r²SCAN run on monoclinic La6Ir3Au2 intermetallic (C2/m), (001)-oriented surface, terminated by 3 La, with 3 Ir beneath finished: work function = 2.66 eV
r²SCAN run on orthorhombic La2Rh2Ga intermetallic (Cmce), (001)-oriented surface, La-terminated, with 2 Rh beneath finished: work function = 2.38 eV
r²SCAN run on cubic HfTaCr4 intermetallic (F-43m), (100)-oriented surface, terminated by half a layer of Hf, with 2 Cr beneath finished: work function = 3.86 eV
r²SCAN run on monoclinic titanium sulfide (Ti5S8) (C2/m), (20-1)-oriented surface, Ti-terminated, with 4 S beneath finished: work function = 2.87 eV